Calculations on Pt in place of one Si atom 4.5 Å below the Mo/Si-terminated tetragonal MoSi2(110) surface with rev-vdW-DF2 yield a Pt height above the topmost atoms of the clean surface of -4.53 angstrom, a Δr(Pt) relative to the lattice site of 0.12 angstrom, a nearest Pt–Si separation of 2.50 angstrom, a nearest Pt–Mo separation of 2.68 angstrom, a Bader charge of the platinum atom of -1.17 e and a largest atomic displacement in the host lattice of 0.17 angstrom.